Simulation summary

crystal, space group, case, theory, remark, result
4H-silicon carbide, "P63mc, no. 186", "S_C-N_i pair, in its lowest form at each charge", r2SCAN meta-GGA, not checked against measurements, "minimum principal component of the elastic dipole tensor, charge state +1, Fermi level at the valence band maximum (positive for expansion) 9.8 eV; middle eigenvalue of the elastic dipole tensor, charge state +1, E_F at the valence band maximum (positive for lattice expansion) 23.1 eV; maximum principal elastic dipole, charge +1, E_F − E_VBM = 0 (positive for expansion) 51.0 eV"
monoclinic hafnium oxide, "P21/c, no. 14", "In_Hf-Ta_Hf pair, in its lowest form at each charge", r2SCAN meta-GGA, the supercell may bias an open shell's anisotropy; not checked against measurements, "minimum principal component of the elastic dipole tensor, charge state -1, Fermi level at the valence band maximum (positive for expansion) -0.7 eV; middle eigenvalue of the elastic dipole tensor, charge state -1, E_F at the valence band maximum (positive for lattice expansion) 2.6 eV; maximum principal elastic dipole, charge -1, E_F − E_VBM = 0 (positive for expansion) 5.5 eV"
ZB gallium arsenide, -, "Hf_Ga, in its lowest form at each charge", HSE06 hybrid DFT, -, "algebraically smallest eigenvalue of P_ij, the elastic dipole tensor, in the 0 charge state (positive if the crystal expands) 4.8 eV; intermediate principal elastic dipole component, charge 0 (sign convention: positive = expansive) 4.8 eV; elastic dipole tensor, max. principal value (q = 0, > 0 for expansion) 7.3 eV"
quartz (silica), "P3221, no. 154", "Hf_Si-O_i pair, in its lowest form at each charge", DD-r2SCAN, depends on the cell's size; not checked against measurements, "minimum principal component of the elastic dipole tensor, charge state -2, Fermi level at the valence band maximum (positive for expansion) 0.3 eV; middle eigenvalue of the elastic dipole tensor, charge state -2, E_F at the valence band maximum (positive for lattice expansion) 13.6 eV; maximum principal elastic dipole, charge -2, E_F − E_VBM = 0 (positive for expansion) 16.0 eV"
wurtzite AlN, P63mc, "Ca on Al's site next to Mg on Al's site, in its lowest form at each charge", HSE06 hybrid DFT, the spin is unsure; not checked against measurements, "minimum principal component of the elastic dipole tensor, charge state +1, Fermi level at the valence band maximum (positive for expansion) 20.7 eV; middle eigenvalue of the elastic dipole tensor, charge state +1, E_F at the valence band maximum (positive for lattice expansion) 22.4 eV; maximum principal elastic dipole, charge +1, E_F − E_VBM = 0 (positive for expansion) 24.3 eV"
alpha-alumina, "R-3c, no. 167", "Cl_O-Cl_O pair, in its lowest form at each charge", HSE06 hybrid DFT, not checked against measurements, "minimum principal component of the elastic dipole tensor, charge state +2, Fermi level at the valence band maximum (positive for expansion) 28.0 eV; middle eigenvalue of the elastic dipole tensor, charge state +2, E_F at the valence band maximum (positive for lattice expansion) 33.8 eV; maximum principal elastic dipole, charge +2, E_F − E_VBM = 0 (positive for expansion) 57.4 eV"
β-gallium oxide, "C2/m, no. 12", "N_O-Zr_Ga pair, in its lowest form at each charge", DD-r2SCAN, not checked against measurements, "algebraically smallest eigenvalue of P_ij, the elastic dipole tensor, in the 0 charge state (positive if the crystal expands) 12.3 eV; intermediate principal elastic dipole component, charge 0 (sign convention: positive = expansive) 13.4 eV; elastic dipole tensor, max. principal value (q = 0, > 0 for expansion) 15.6 eV"